First-principles data

Task: estimate the r2SCAN+U shifted to the HSE06 gap result for VMg₃₀CuO₃₂ (space group #47).
Answer: refractive index at 589 nm (along a) 1.80, refractive index at 589 nm (along b) 1.69 and refractive index at 589 nm (along c) 1.79

Task: estimate the r2SCAN+rVV10 shifted to the HSE06 gap result for C6H2O2Cl4·3H2O (space group P-1).
Answer: refractive index at 589 nm (along a) 1.56, refractive index at 589 nm (nearly perpendicular to the ab plane) 1.92 and refractive index at 589 nm (at 5° from b) 1.95